Simulation summary

1. LaRh3In4 (Im-3m): HSE06 (remark: doubtful: it includes the strain energy of another functional's geometry) energy relative to the composition-weighted average of RhIn and LaIn in their Pm-3m forms 588.2 meV per atom